Computed values

| crystal | space group | functional | result |
|---|---|---|---|
| CoFe4 | R-3m | r2SCAN meta-GGA | ρλ along the worst axis 12.9 ×10⁻¹⁶ Ω m²; transport spin polarisation 72 % |
| NpCuF6 | P-1 | r2SCAN meta-GGA | cell volume per atom 14.8 Å³/atom |